First-principles data

[r2SCAN meta-GGA] HfNbW₂N₄ [P3m1]: computed band gap E_g = 0.00 eV
[HSE06+D3(BJ)] CdI2-type SiS₂ [P3̄m1], under an applied pressure of 1.5 GPa: computed band gap E_g = 2.22 eV
[HSE06 hybrid DFT] Sr2MnCdO2Se2 [Cm], on the lattice of Sr2MnZnO2Se2: computed band gap E_g = 2.74 eV
[HSE06 hybrid DFT] HfGeO₄ [Cmmm], under biaxial strain of +1% in the (001) plane: computed band gap E_g = 3.34 eV
[SG4] fluorite-type CoSi₂ [Fm3̄m]: computed band gap E_g = 0.00 eV
[rev-vdW-DF2] CaSn₂Se₃ [I4/mmm]: computed band gap E_g = 0.34 eV
[r2SCAN meta-GGA] Ga₂AlBP₄ [R3m], under biaxial strain of -1.5% in the (112̄0) plane: computed band gap E_g = 1.02 eV
[r²SCAN-L] W₂MoSiC₄ [P3m1]: computed band gap E_g = 0.00 eV